Within r2SCAN, C1 (CaF2-type) NiSi₂ with Sb substituted on Si sites at the Σ11 (113)[11̄0] symmetric tilt grain boundary (Si-site substitution, d = 3.1 Å from the GB plane, GB area per solute 0.72 nm²) (remark: not checked against measurements) is found to have an energy of the segregated solute minus that of the solute on a substitutional site in bulk NiSi₂ of -0.56 eV.